When tetragonal ScPdAg(100) in I4mm, No. 107 (slab thickness = 8.5 Å) is calculated with DFT-r2SCAN, the work function is 3.7 eV.